{"compound": "trigonal Ba3SrTa2O9", "space_group": "No. 164", "system": "+2% biaxial strain in the (0001) plane, other dimensions held", "method": "DFT-PBEsol", "remark": "without LO-TO splitting", "top zone-centre optical mode [cm⁻¹]": 804}
{"compound": "orthorhombic BaPtAu4", "space_group": "No. 65", "system": "at 4 GPa", "method": "SevenNet-0 (machine-learned potential)", "remark": "without LO-TO splitting", "top zone-centre optical mode [cm⁻¹]": 153}
{"compound": "orthorhombic Au2SnSSe2", "space_group": "No. 36", "method": "DFT-r2SCAN", "remark": "without LO-TO splitting", "top zone-centre optical mode [cm⁻¹]": 343}
{"compound": "tetragonal BaAg2Br8", "space_group": "No. 97", "method": "SevenNet-l3i5 (machine-learned potential)", "remark": "without LO-TO splitting", "top zone-centre optical mode [cm⁻¹]": 209}